Simulation summary

TaVO5 [Pmn21] (-0.8% biaxial strain in the (010) plane) was studied in PET-OMAD-S+D3(BJ) (machine-learned potential) (remark: without LO-TO splitting), where its highest zone-center phonon frequency equals 1026 cm⁻¹.